Calculated properties

Crystal; System; Functional; Remark; Bonded O–Si distance [Å]; O–Al bond length to the adsorbate [Å]
low-cristobalite SiO2 (101) facet terminated by single silanols at 4.9/nm²; "surface O atom (bonded to Si, and to Al of the adsorbate; 0.4 Å below the adsorbate-free surface's top heavy atom) beside the adsorbed product of the step O-AlH2(NMe3)* + O3 → O-AlH(NMe3)(OOOH)* (earlier: AlH3(NMe3) binds at O-H and loses H as H2), coverage 0.61 per nm²"; r²SCAN+rVV10; the product may have lower forms; 1.59; 1.70